Crystal & Space group & System & Theory & Remark & Result \\
\hline
GaNi₄Fe₃ & P4/mmm & - & DFT (r2SCAN) & - & heat of formation -0.16 eV/atom \\
Heusler SnCo₂Sc & - & at 20 GPa & DFT (r2SCAN) & without LO-TO splitting & highest optical phonon frequency at Γ 314 cm⁻¹ \\